DFT results

r2SCAN gives an isolated As solute atom in FeNi$_{3}$Ge$_{4}$ (Pm) an enthalpy of solution of As of -0.22 eV, a solution energy of As referenced to its chemical potential at saturation of -0.05 eV, a relaxation volume of the As solute of -0.4 Å3 and an enthalpy of solution at saturation relative to that from the pure element of 0.17 eV.
r2SCAN predicts that a (10-12) slab of Mo$_{2}$Tc$_{2}$C$_{3}$ (P-6m2) has a surface energy per unit area of 3.36 J/m2.